Lu3GaAlN5 (space group I4mm) by MS-B86bl (remark: doubtful: the gap is so narrow that the bands may be crossed or inverted) → computed lowest direct band-gap energy E_dir 0.122 eV
Au₄Cs₄SSe₂Te (space group Imm2) by r2SCAN → computed lowest direct band-gap energy E_dir 2.277 eV
C₂SiZr (space group P3m1), under biaxial strain of -2.4% in the (0001) plane by AM05 → computed lowest direct band-gap energy E_dir 0.361 eV
θ-Al2O3 (space group C2/m), -1.5% uniaxial strain along [010], other dimensions held by r2SCAN+rVV10 → computed lowest direct band-gap energy E_dir 6.027 eV; vs measured: unstrained Al2O3 (sapphire, R-3c): band gap = 8.86 eV (perpendicular orientation)
ordered Ge₀.₇Si₀.₃ (space group R3m), under biaxial strain of +0.8% in the (112̄0) plane by HSE06 → computed lowest direct band-gap energy E_dir 1.169 eV, strain energy Es 1.642 meV atom⁻¹, mean in-plane stress (negative in compression) 1.475 GPa
NaInI4 (space group I-4) by PBE0 → computed lowest direct band-gap energy E_dir 4.581 eV
Cu₂GaInS₄ (space group I4̄) by r2SCAN → computed lowest direct band-gap energy E_dir 2.299 eV
AgO₂Sc (space group P6₃/mmc), at p = 16 GPa by evGW0@r2SCAN → computed lowest direct band-gap energy E_dir 4.121 eV